AmY6O12 (space group R-3, #148) / r²SCAN / volume 14.0 Å³/atom